{"compound": "cubic indium oxide", "system": "vanadium-on-In substitution, charge 0, spin 1, on the In site with 6 O at a mean 2.19 Å, about C2 symmetry, nucleus: In with 6 O at 2.12 to 2.25 Å, 3.35 Å from the atom with the most spin, mean of 2 alike", "method": "hybrid DFT (HSE06)", "remark": "the isotropic part lacks core polarization", "indium-115 isotropic HFC constant [MHz]": 42.8, "anisotropic ¹¹⁵In hyperfine interaction constant b (A∥ = a + 2b) [MHz]": 0.82}
{"compound": "zinc-blende indium phosphide", "space_group": "F-43m, No. 216", "system": "P–Si defect pair (P_{In}–Si_{In}), charge +2, spin 1/2, about Cs symmetry, nucleus: In with 4 P at 2.55 to 2.62 Å, 6.15 Å from the atom with the most spin", "method": "r²SCAN on HSE06 geometries", "remark": "the isotropic part lacks core polarization; in a test radical the isotropic part was over 25% off the all-electron value", "indium-115 isotropic HFC constant [MHz]": 115, "anisotropic ¹¹⁵In hyperfine interaction constant b (A∥ = a + 2b) [MHz]": 8.99}